Computed values

ordered AlSb₀.₇₅P₀.₂₅ (space group P-43m, #215) by PBE+D3(BJ) => ΔHf -0.17 eV atom⁻¹
Cs₂SnBr₄Cl₂ (space group I4/mmm, #139) by GGA-PBEsol => ΔHf -1.47 eV atom⁻¹